Simulation summary

Within PBE0-D3(BJ)//ωB97X-D3(BJ), the gas-phase dissociative electron attachment e⁻ + RhMe2 → RhMe⁻ + CH3 (remark: not checked against measurements) is found to have a thermochemical threshold energy at 0 K of 1.52 eV.